ωB97M-V//ωB97X-D3(BJ) predicts that anion dissociation (CBrI₃⁻ → CI₃ + Br⁻, gas phase) (remark: not checked against measurements) has a dissociation energy at 0 K of 0.84 eV.